First-principles data

amorphous InGaZnO4 of low density (5.24 g/cm³), In atom (bonded to 4 O and 1 H; to 6 O without the defect; 2.21 Å from the defect) at an O vacancy holding two H (charge +2; as one H on metal and a hydroxyl; the missing O was bonded to 2 In and 2 Zn; nearest metals Zn at 1.9 Å, Zn at 2.0 Å, In at 2.3 Å, In at 2.7 Å and Ga at 3.5 Å) by HSE06 on r2SCAN geometries (remark: such values missed their lab check, which had only other elements; a learned potential made the glass) → indium-115 quadrupolar coupling C_Q 176 MHz
α-cristobalite SiO2(101) functionalized with 4.9 NH2 groups per square nanometer, reaction N-H* + SiCl4 → N-SiCl3* + HCl (first ligand exchange), lateral cell size 1.63 nm² by r2SCAN+rVV10 (remark: not checked against measurements; the surface is metastable, as it has a lower form) → E(pre-reaction complex) − E(surface) − E(gas-phase reactant) -0.42 eV, ΔE_rxn (separated reactants → separated products) -0.09 eV, overall reaction energy at the most favourable site found (isolated reactants → isolated products) -0.20 eV, reaction energy from isolated reactants to adsorbed products (before desorption) -0.32 eV, energy change on desorption of the product molecule (adsorbed → gas) 0.23 eV
W in bcc Mo at the Σ = 3 symmetric tilt boundary, GB plane (112), rotation axis [1-10], one impurity atom per 0.73 nm² by RPBE (remark: the same calculation in r2SCAN missed its lab check) → solute binding energy at the most stable site relative to a substitutional site in bulk Mo, negative if bound 0.01 eV
SiOH adsorbed on Ru/Si-terminated CsCl-type RuSi(110) by RPBE//rev-vdW-DF2 (remark: the same calculation in rev-vdW-DF2 missed its lab check) → formation energy relative to H2O(g), SiH4(g) and H2(g) -1.02 eV
gallium zinc oxide (amorphous, 5 Ga per 1 Zn), Ga atom (bonded to 4 O; 3.28 Å from the defect) at interstitial H (charge -1; as a hydroxyl; nearest metals Ga at 2.6 Å, Zn at 2.7 Å, Ga at 3.1 Å, Ga at 3.2 Å and Ga at 3.3 Å) by HSE06 on r2SCAN geometries (remark: such values missed their lab check; a learned potential made the glass; metals trap two of the electrons, and in HSE06 such forms are almost never as stable as charge +1; includes a lasting rearrangement of the glass) → C_Q(⁷¹Ga) 25.8 MHz
amorphous In-Ga-Zn oxide (In:Ga:Zn = 2:1:2), O atom (bonded to 2 In, 1 Ga and 1 Zn; 2.90 Å from the defect) at an O vacancy holding one H (charge +1; as H on metal; the missing O was bonded to 2 In, 1 Ga and 1 Zn; nearest metals Zn at 1.9 Å, In at 2.2 Å, Ga at 2.4 Å, In at 2.6 Å and Zn at 3.1 Å) by HSE06 on r2SCAN geometries (remark: such values missed their lab check; a learned potential made the glass) → C_Q (e²qQ/h) of ¹⁷O -1.98 MHz
rupture of the Si–N linkage upon HF2⁻ attack on SiF3–NH2 (a molecular model of silicon nitride) in aqueous media, extra explicit H2O: 3, etchant: 1 M, path: second alternative to the lowest found, mechanism: associative by DLPNO-CCSD(T)/CBS//B3LYP-D4 plus ωB97M-V/SMD solvation (remark: this method missed its lab check; rough, as a constrained structure stands in for a saddle; ωB97M-V's Si-N barriers are far below those from measured etch rates) → Gibbs free energy of activation ΔG‡ at 25 °C for the greatest climb from the reactants or any previously reached minimum 60.6 kJ mol⁻¹
wz-ZnO with a cation-site Be concentration of 25%, (0001) growth plane, 0% biaxial strain, disorder represented by a single quasi-random Zn36Be12O48 supercell by r2SCAN+rVV10 (remark: this method missed its lab check) → electronic dielectric constant in the basal plane 3.87, optical dielectric constant along the c-axis 3.95
the reaction WHCl5* + H* → WCl5* + H2* on W(110) by optB88-vdW//rev-vdW-DF2 (remark: the same calculation in rev-vdW-DF2 missed its lab check; a pose with a barely broken bond is lower; only an estimate, as no saddle converged) → Ea relative to separately adsorbed reactants 1.63 eV
Σ5 (430)/(100) asymmetric tilt grain boundary with a [001] tilt axis in FCC Ir by DFT (r2SCAN) (remark: not checked against measurements) → work of separation into two free surfaces 4.63 J/m²
a-Al2O3 with an OH site density of 7.2 sites/nm², reaction [C2H5S]* + Mo(CO)6 → [C2H5S]Mo(CO)5* + CO at a full inhibitor layer of ethanethiol (bound by EtSH + OH* → C2H5S* + H2O; 4.5 per nm²), less one molecule per cell,, 1.11 nm² surface unit cell, gas-phase pressure of 10 Pa by transition-state theory on HSE06-D3(BJ)//r2SCAN+rVV10 (remark: not checked against measurements; one patch of a glass that a learned potential made; the slab has a lower form; with estimated vibrations) → Arrhenius Ea of the reaction from the adsorbed state at 250 °C 1.30 eV, log10[k(250 °C)/s⁻¹] for the adsorbed precursor state reacting 0.1, log10 of the reverse rate constant in s⁻¹ at 250 °C 5.7, decadic logarithm of the reaction probability per incident molecule at 250 °C -10.2
L12 Al3Lu by r2SCAN+SOC (remark: not checked against measurements) → product of bulk resistivity and electron mean free path, ρ₀λ, for constant mean free path 13.3 ×10⁻¹⁶ Ω m²